Calculated properties

formula & symmetry & system & functional & thermoelectric power (TEP) at 900 K with doping of 1e+18 per cubic centimetre [uV/K] & thermoelectric power (TEP) at 900 K with doping of 1e+19 per cubic centimetre [uV/K] & thermoelectric power (TEP) at 900 K with doping of 1e+20 per cubic centimetre [uV/K] & thermoelectric power (TEP) at 900 K with doping of 1e+21 per cubic centimetre [uV/K] \\
\hline
MgCN$_2$ & P6$_3$/mmc, no. 194 & holes in the valence band & r2SCAN + SOC & 794 & 596 & 399 & 208 \\
Ag$_2$AuAlF$_6$ & C2/m, no. 12 & CB electrons & HSE06 + SOC & -720 & -522 & -326 & -142 \\
Ba(ClO$_3$)$_2$·H$_2$O & C2/c, no. 15 & CB electrons & r2SCAN + SOC & -802 & -604 & -406 & -208 \\
NH$_4$Be$_2$(BO$_3$)F$_2$ & R3, no. 146 & holes in the valence band & HSE06 + SOC & 831 & 633 & 434 & 238 \\